Ni4CuAl5 in P-6m2 was studied in DFT-PBEsol, where its D(E) averaged from about 0.2 eV below to about 0.2 eV above E_F equals 0.393 states/eV per atom. CdMnTe2 in Cm ([010] axis strained uniaxially by +1.5%) was studied in DFT-PBEsol, where its unit cell dimension a equals 7.619 Å, its lattice parameter b equals 4.568 Å, its unit cell dimension c equals 7.660 Å, its density ρ equals 5.560 g/cc, its average nearest-neighbour interatomic distance equals 2.699 Å and its shortest Cd–X distance (X in the first shell) equals 2.782 Å. Y2Fe17B3 in R-3m was studied in DFT-PBE, where its unit cell dimension a equals 8.704 Å and its unit cell dimension c equals 12.50 Å. Within PET-MAD-S 1.6 (machine-learned potential), ordered ZnS0.75Te0.25 in Cm is found to have an E_form of -0.85 eV/atom.